RaSrAl4O8 (Imm2) by DFT-r2SCAN → splitting of the top two valence bands 0.03 eV
C6H18CaN2O7 (C2/c, #15) by r²SCAN+rVV10 → m*h,b 1.4 mₑ, effective mass of holes in a direction inclined at 13° to [10−1] 14 mₑ
C13H9N3O6S2 (P-1, #2) by r²SCAN+rVV10 → nearest-neighbour C–H distance 1.08 Å, nearest-neighbour O–N distance 1.22 Å, distance between nearest carbon atoms 1.37 Å, nearest-neighbour C–S distance 1.72 Å
Mg4Ag3Ga (P4/mmm) by DFT-r2SCAN → second-order elastic constant C11 80.1 GPa, second-order elastic constant C12 60.9 GPa, second-order elastic constant C13 59.5 GPa, second-order elastic constant C33 77.3 GPa, second-order elastic constant C44 53.6 GPa, second-order elastic constant C66 46.1 GPa
Mn2CrGeN (P-4m2, #115) by r²SCAN with spin–orbit coupling → anisotropy constant K -0.21 MJ/m³, magnetic anisotropy energy (MAE) -0.028 meV per magnetic atom
La5IrGe2N (Cmc21) by DFT-r2SCAN → DOS at EF with SOC 0.60 per eV per atom
lithium chromium fluoride Li6CrF12 (R-3, #148) by DFT-r2SCAN → mean atomic volume 9.9 Å3/atom
ZrTaC2 (P4/mmm) by DFT-r2SCAN → nearest-neighbour Ta–C distance 2.28 Å, nearest-neighbour Zr–C distance 2.28 Å
potassium calcium aluminum fluoride KCaAl2F9 (C2221, #20) by DFT-HSE06 → calculated energy gap 9.75 eV
lanthanum indium telluride LaInTe2 (R-3m, #166) by r²SCAN+rVV10 → hole effective mass in the ab plane 0.25 mₑ, hole eff. mass (c direction) 0.20 mₑ
Cs2SiTeSeS (C2/m, #12) by r²SCAN+rVV10 → electron effective mass me* at 15° to [101] 0.92 mₑ, electron effective mass me* at 7° to [10−1] 1.8 mₑ, electron m* (∥ b) 2.2 mₑ
Zr-Ir-Ga compound Zr2Ir2Ga (Immm, #71) by DFT-r2SCAN → DOS at EF with SOC 0.72 per eV per atom
lanthanum fluoride selenide (LaSeF) (P63/mmc, #194) by r²SCAN+rVV10 → splitting of the top two valence bands 0.00 eV
ZnBr2·2H2O (Immm, #71) by r²SCAN+rVV10 → nearest-neighbour O–H distance 0.97 Å, nearest-neighbour Zn–O distance 2.07 Å, nearest-neighbour H–Br distance 2.36 Å, nearest-neighbour Zn–Br distance 2.39 Å
Bi3O2(PO4)2 (P-1) by DFT-r2SCAN → second-order elastic constant C44 54.8 GPa, second-order elastic constant C55 43.2 GPa, second-order elastic constant C66 41.3 GPa, second-order elastic constant C14 -5.1 GPa, second-order elastic constant C15 4.4 GPa, second-order elastic constant C16 -0.1 GPa
yttrium iridium platinum germanide Y2Ir3PtGe4 (P-4m2, #115) by DFT-r2SCAN → 4d-projected local density of states at the Fermi level per eV per yttrium atom 0.48, 5d-projected local density of states at the Fermi level per eV per iridium atom 0.33, 5d-projected local density of states at the Fermi level per eV per platinum atom 0.19, 4s-projected local density of states at the Fermi level per eV per germanium atom 0.021, 4p-projected local density of states at the Fermi level per eV per germanium atom 0.23
Fe4Pt (I4/m) by DFT-r2SCAN → Fe atomic magnetic moment μ(Fe) 2.96 μ_B, Pt atomic magnetic moment μ(Pt) 0.55 μ_B
Dy-Ni-Pb compound Dy5NiPb3 (P63/mcm, #193) by DFT-r2SCAN → colour parameter L* 73, CIE 1976 a* coordinate 3, CIELAB b* (+ yellow, − blue) -5, chroma (C*ab) 6
BaSrLaBiO6 (P222) by DFT-r2SCAN → conduction-band density-of-states effective mass 0.56 mₑ, NC (300 K) 1e+19 cm^-3, energy of the next conduction band above the lowest one 0.08 eV, hole effective mass 5.0 mₑ, hole density-of-states effective mass 6.9 mₑ, effective density of states at the valence band edge at 300 K 4.5e+20 cm^-3
La-Pd-Pt-Au compound La2PdPtAu (P21/m, #11) by DFT-r2SCAN → interband ε2 averaged over 800–2500 nm 34
Mn-Co-Ga compound Mn5Co8Ga3 (R-3m, #166) by DFT-r2SCAN → magnetization 0.26 T, Fermi-level spin polarization 15 %
Cr-Rh-In compound CrRh6In5 (Cmmm, #65) by DFT-r2SCAN → shear modulus G 70.1 GPa, E-modulus 185 GPa, Poisson's coefficient ν 0.32, density 10.7 g/cm³, bulk modulus −V(∂P/∂V) 172 GPa, Ranganathan–Ostoja-Starzewski anisotropy index 0.79
MgZnO2 (P3m1) by r²SCAN with spin–orbit coupling → valence-band spin-splitting energy 0.00 meV, CB spin splitting 0.00 meV
CuTiLa2As2O2 (P-4m2, #115) by DFT-r2SCAN → average Bader charge of La 2.01 e, average Bader charge of Ti 1.39 e, average Bader charge of Cu -0.03 e, average Bader charge of As -1.34 e, average Bader charge of O -1.35 e
Cu-Al compound CuAl (P4/nmm, #129) by DFT-r2SCAN → nearest-neighbour Cu–Al distance 2.53 Å
La6N2Se3S (C2/m, #12) by DFT-r2SCAN → bulk modulus B0 87 GPa
rubidium thallium vanadium oxide Rb3TlV2O8 (P-3m1, #164) by r²SCAN shifted to the HSE06 gap → n⊥c (λ = 589 nm) 1.91, refractive index along the c axis at 589 nm 1.97
Mg5Pd3Ag (P63/mcm) by DFT-r2SCAN → 4d-projected local density of states at the Fermi level per eV per palladium atom 0.13, 4d-projected local density of states at the Fermi level per eV per silver atom 0.036
ordered Cd0.5Zn0.5S (Cm, #8) by DFT-r2SCAN → average Bader charge of Cd 0.93 e, average Bader charge of Zn 0.97 e, average Bader charge of S -0.95 e
Ta2W (P-3m1) by DFT-r2SCAN → reflectivity at 450 nm 49 %, reflectivity at 550 nm 50 %, reflectivity at 633 nm 52 %, reflectivity at 650 nm 52 %
Y-Ir-Al compound YIrAl4 (Pmma, #51) by DFT-r2SCAN → average Bader charge of Y 1.56 e, average Bader charge of Ir -5.31 e, average Bader charge of Al 0.94 e
strontium iridium oxide Sr11Ir4O24 (I41/a, #88) by DFT-r2SCAN → volume scaling exponent of the magnetic moment 0.12, bulk modulus −V(∂P/∂V) 100 GPa